Calculated properties

Calculations on an O atom (bonded to 2 Ga and 1 Zn; 3.56 Å from the defect) at an O vacancy (charge +2; the missing O was bonded to 2 In, 1 Ga and 1 Zn; nearest metals Zn at 1.9 Å, Ga at 2.0 Å, In at 2.3 Å, In at 3.1 Å and In at 3.6 Å) in low-density a-InGaZnO4 (ρ = 5.24 g/cm³) with r²SCAN (remark: such values missed their lab check; a learned potential made the glass; includes a lasting rearrangement of the glass) yield a ¹⁷O quadrupolar coupling constant C_Q of 5.16 MHz and an electric-field-gradient (EFG) asymmetry η of 0.17.